We ran DFT-r2SCAN on Sc₆MgIn (space group P4/mmm) and found that its Re(ε) at 633 nm is -5.9 and its imaginary part of the dielectric function at 633 nm is 13.
When SrAuGe (space group Pmmm) is calculated with DFT-r2SCAN, the Re(ε) at 633 nm is -3.0 and the imaginary part of the dielectric function at 633 nm is 14.
When Pd2AlSn4 (space group R-3m) is calculated with DFT-r2SCAN, the Re(ε) at 633 nm is -9.7 and the imaginary part of the dielectric function at 633 nm is 35.
When Au3GeBi (space group Imma) is calculated with DFT-r2SCAN, the Re(ε) at 633 nm is -8.6 and the imaginary part of the dielectric function at 633 nm is 23.